rock-salt TiO: calculated and measured properties

Cohesive energy
- calculated, PBE: 6.48 eV/atom
- calculated, r2SCAN+rVV10: 6.46 eV/atom
- calculated, r²SCAN: 6.27 eV/atom
- experiment: 6.42 eV per atom (cubic, atomization enthalpy at 298 K, thermochemical cycle)
- experiment: 6.4335 eV per atom (cubic, 0 K)

Lattice constant a
- calculated, PBEsol: 4.229 Å
- calculated, PBE: 4.285 Å
- calculated, r²SCAN: 4.267 Å
- experiment: 4.17 Å (rock-salt, stoichiometric, about 15% of Ti and O sites vacant)
- experiment: 4.2 Å (cubic)

Debye temperature
- calculated, MACE-MPA-0 (machine-learned potential): 564.9 K
- experiment: 612 K (cubic)